Simulation summary

## ordered In0.6Ga0.4N in No. 8, Si incorporated on the N sublattice (Si_N) (site 2 of 5), sublattice concentration 1/15
r²SCAN results
cell length a: 5.925 Å
lattice constant b: 3.422 Å
c: 14.46 Å
average distance from the impurity site to the 4 nearest atoms: 2.452 Å
per-atom volume change ΔV/V_0: 4.182 %

## In8P6AsSb in No. 6
HSE06 results
calculated maximum gap around the Fermi energy: 0.483 eV
calculated E_gap (HOMO-LUMO): 0.483 eV